[HSE06@PBE] zinc-blende gallium arsenide (space group F-43m, no. 216), under 4 GPa: calculated direct gap Eg,dir = 1.719 eV; vs lab value: GaAs (sphalerite, F-43m) at ambient pressure: band gap = 1.43 eV (at Γ)
[PBEsol] rock-salt PbSe (space group Fm-3m), +0.75% biaxial strain in the (001) plane: ρ = 8.246 g cm⁻³, mean nearest-neighbour (NN) spacing = 3.048 Å, minimum distance from Pb to its nearest neighbors = 3.048 Å, maximum first-shell Pb–neighbour separation r_max = 3.075 Å, εzz (z normal to the (001) plane) = -0.124 %; vs lab value: unstrained PbSe (cubic, Fm-3m): density = 8.15 g/cm³
[r2SCAN] KO3Br (space group R3m, no. 160), +3.6% (0001) biaxial strain, out-of-plane dimension fixed: mean nearest-neighbour (NN) spacing = 1.924 Å, minimum distance from K to its nearest neighbors = 2.925 Å, maximum first-shell K–neighbour separation r_max = 3.159 Å
[r2SCAN] Ir2P (space group Fm-3m): density of states within about 0.2 eV of the Fermi energy = 0.262 states/eV per atom, mean carrier speed at the Fermi energy = 11.20 10⁵ m/s, Drude ħω_p (rms average over x, y and z) = 7.934 eV, product of resistivity and electron mean free path, averaged over directions = 9.210 10⁻¹⁶ Ω m²